With HSE06 on r2SCAN+rVV10 geometries, we obtain for polar orthorhombic (Pca21) HfO₂ with Ba on 3.12% of the cation sites and compensating vacancies on 1.56% of the O sites ((111) film, biaxial strain ε = 0%, one quasi-random cation arrangement in a Hf₃₁BaO₆₃ cell) (remark: not checked against measurements) a computed band gap (counting any defect levels) of 5.58 eV.
With r2SCAN on r2SCAN+rVV10 geometries, we obtain for a surface Ru atom (bonded to 9 Ru, and to Si of the adsorbate; level with the adsorbate-free surface's top heavy atom; one of 2 alike) beside intact adsorbed SiH2 on bare Ru(0001) (coverage 0.99 per nm²) (remark: partly dissociated, with a bond stretched by over 18%; at best metastable, as a reacted form is lower) a Bader charge of Ru (ground state) of -0.24 e and a Bader charge of Ru (with the core hole, counting its charge) of -0.51 e.
Calculations on the K–Pb pair (neutral atoms, isolated) (lowest electronic state found, relative to the separated-atom limit) with scalar-relativistic CCSD(T) (remark: not checked against measurements; lacks spin-orbit coupling, which matters here) yield an interaction energy (2.8 Å apart) of -0.831 eV.
With r2SCAN+rVV10, we obtain for a regular Si-Ge bond near the interface of SiO2 on Ge(001) (0.2 Å into the amorphous SiO2 from interface 2, total charge 0, reaction: Si-Ge + H2 → Si-H + H-Ge) (remark: one path at one site in one model; not checked against measurements) a reverse barrier of 1.25 eV.
With ωB97M(2)//PBE0-D3(BJ), we obtain for the gas-phase reaction [AlH2(SH)]2 → 2 AlH2(SH) (remark: not checked against measurements) a dissociation enthalpy at 298 K of 153.0 kJ/mol.
With optB88-vdW//rev-vdW-DF2, we obtain for the reaction MoO(NH3)Cl4* → MoO(NH2)Cl4* + H* on Mo/N-terminated β-Mo2N(001) (remark: this method puts whole depositions too far uphill) a reaction energy (each species adsorbed separately) of 0.17 eV.
With PBE0-D3(BJ)/SMD//B3LYP-D4 with no outer waters, we obtain for the aqueous equilibrium [Au(H2O)4]³⁺ + C2H2N3⁻ ⇌ [Au(C2H3N3)(OH)(H2O)2]²⁺ + H2O (ligand, in any protonation state: 1,2,4-triazole) (remark: the same calculation in ωB97M-V/SMD missed its lab check; the method's mean absolute error on like measurements is 8.8 log units) a log10 of the binding constant at 25 °C of 48.7.
Calculations on a N antisite on the Si site in beta-Si₃N₄ (charge 0, spin 1/2, about C1 symmetry, nucleus: N with 1 N at 1.41 Å and 2 Si at 1.79 to 1.82 Å, 1.41 Å from the atom with the most spin) with DFT-HSE06 yield an isotropic ¹⁴N hyperfine coupling a of 5.25 MHz, an axial ¹⁴N hyperfine coupling b (A∥ = a + 2b) of 7.95 MHz, a quadrupole coupling eQVzz/h of ¹⁴N of 5.63 MHz, a field-gradient asymmetry η of 0.62, a net spin on the atom (in its Voronoi cell) of 0.135 electrons and a net s spin on the atom (in its PAW sphere) of 0.003 electrons.
With DFT-r2SCAN, we obtain for a Ga atom (bonded to 4 O and 1 H; to 5 O without the defect; 1.97 Å from the defect) at an O vacancy holding one H (charge +1; as H on metal; the missing O was bonded to 3 Ga; nearest metals Ga at 1.8 Å, Ga at 2.0 Å, Ga at 2.2 Å, Ga at 3.1 Å and Zn at 3.1 Å) in a-In–Ga–Zn–O with cation ratio In:Ga:Zn = 1:4:1 (remark: not checked against measurements; a learned potential made the glass; without the cell's charged background, about 0.2 eV higher per unit of positive charge; with the core hole its sign may differ) an initial-state Ga 1s binding-energy shift (relative to its element's mean in the defect-free film) of 0.78 eV and an initial-state Ga 1s binding-energy shift (relative to the same atom without the defect) of 0.54 eV.
With PBEsol + Boltzmann transport with a constant mean free path, we obtain for antifluorite Rh₂As (crystal structure from r2SCAN) (remark: the same calculation in r2SCAN missed its lab check) an apparent carrier density from the size of the mean Hall coefficient at 295 K of 2.26 ×10²² cm⁻³ and a Hall mobility at 295 K per nm of mean free path of 2.67 cm²/(V s).
Calculations on the reaction AlH2(Cp)* → AlH2* + (Cp)* on Al-terminated RuAl(100) with optB88-vdW//rev-vdW-DF2 (remark: the same calculation in rev-vdW-DF2 missed its lab check) yield an activation barrier from the adsorbed reactant of 0.73 eV and an energy of the transition state relative to the gas-phase reactant of -1.77 eV.
Calculations on an interstitial Ru atom in wurtzite GaN (minimum-energy configuration at every charge state) with DFT-r2SCAN (remark: not checked against measurements) yield a lowest principal value of the elastic dipole (positive if it expands the crystal) (charge +2, Fermi level at the valence band top) of 8.6 eV, a middle principal value of the elastic dipole (positive if it expands the crystal) (charge +2, Fermi level at the valence band top) of 22.1 eV and a highest principal value of the elastic dipole (positive if it expands the crystal) (charge +2, Fermi level at the valence band top) of 22.1 eV.
With harmonic transition-state theory on RPBE//rev-vdW-DF2, we obtain for dissociation of adsorbed TiF₄ into adsorbed TiF₃ and an adsorbed F atom on Al-terminated γ-TiAl(110) a log10 of the forward rate constant in s⁻¹ (200 °C) of 3.0, a log10 of the forward rate constant in s⁻¹ (300 °C) of 4.8, a log10 of the forward rate constant in s⁻¹ (400 °C) of 6.1 and a log10 of the reaction probability per collision from the gas (300 °C) of -0.5.
Calculations on wurtzite Al0.75Sc0.25N with P on 8.33% of the anion sites (stress-free, one quasi-random Al36Sc12P4N44 cell, lowest unconstrained path found for polarization reversal in 48 formula units) with r2SCAN+rVV10 (remark: not checked against measurements) yield a switching barrier of 71.7 meV per formula unit.
With ωB97X-D3(BJ), we obtain for gaseous Ir(EtCp)(C2H4) (name: (ethylcyclopentadienyl)(ethylene)iridium) a shortest Ir-C distance (center to ligand) of 2.063 Å, a longest Ir-C distance (center to ligand) of 2.255 Å and a C2H4-Ir-EtCp angle of 156 degrees.
Calculations on electron-impact dissociative attachment of OsH₃ gas forming OsH₂ and H⁻ with ωB97M-V//ωB97X-D3(BJ) (remark: not checked against measurements) yield a thermochemical threshold energy at 0 K of 2.20 eV.
Calculations on gaseous Si(O)HMe (name: hydrido(methyl)oxosilicon) with ωB97M-V//ωB97X-D3(BJ) (remark: the ion is at best metastable) yield a change in the cation's energy on relaxing from the neutral's geometry of -0.35 eV.
With scalar-relativistic r2SCAN, we obtain for the Cl–Au pair (neutral atoms, isolated) (lowest electronic state found, unrestricted calculation) a net number of unpaired spins (0.7 Å apart) of 0.00, a net number of unpaired spins (0.8 Å apart) of 0.00, a net number of unpaired spins (0.9 Å apart) of 0.00, a net number of unpaired spins (1 Å apart) of 0.00, a net number of unpaired spins (1.1 Å apart) of 0.00 and a net number of unpaired spins (1.2 Å apart) of 0.00.
With RPBE, we obtain for H in the Σ = 5 (210) symmetric tilt boundary of fcc Ir, tilt axis [001] (1.21 solute atoms/nm²) (remark: the same calculation in r2SCAN missed its lab check) a segregation energy from its most stable site in bulk Ir (negative if bound) (most stable site) of -0.82 eV.
Calculations on an O atom (bonded to 3 Ga; 3.90 Å from the defect) at an O vacancy holding two H (charge +2; as one H on metal and a hydroxyl; the missing O was bonded to 3 Ga; nearest metals Ga at 1.8 Å, Ga at 1.9 Å, Ga at 2.2 Å, Ga at 3.4 Å and Ga at 3.7 Å) in amorphous Ga-Zn oxide (Ga:Zn = 5:1) with DFT-r2SCAN (remark: such values missed their lab check; a learned potential made the glass) yield a quadrupole coupling C_Q of ¹⁷O of 4.52 MHz and a field-gradient asymmetry η of 0.29.
Calculations on a Ga atom (bonded to 5 O at 1.89 to 2.08 Å) in amorphous In-Ga-Zn oxide (In:Ga:Zn = 2:1:2) (defect-free, quenched sample 2) with r2SCAN with semicore states (remark: such values missed their lab check; a learned potential made the glass) yield a quadrupole coupling C_Q of ⁷¹Ga of 15.2 MHz.
With r2SCAN-D4//PBE0-D3(BJ), we obtain for the gas-phase reaction GeMe3Et → GeHMe3 + C2H4 (remark: not checked against measurements) an activation enthalpy at 298 K (one step) of 374.5 kJ/mol.
Calculations on one adsorbed W atom on an Pt(111) substrate (unreacted with the surface) with DFT-PBEsol (remark: the same calculation in r2SCAN+rVV10 missed its lab check) yield a binding energy against the free atom (positive if bound) of 7.06 eV.
With DD-PBE0 on HSE06 geometries, we obtain for a Pt-for-Zn substitution in wurtzite ZnO (charge +2, spin 1, about C3v symmetry, nucleus: Zn with 4 O at 1.92 to 2.07 Å, 3.04 Å from the atom with the most spin, mean of 3 alike) (remark: the ground state is unsure) a quadrupole coupling eQVzz/h of ⁶⁷Zn of 30.4 MHz and a net spin on the atom (in its Voronoi cell) of -0.001 electrons.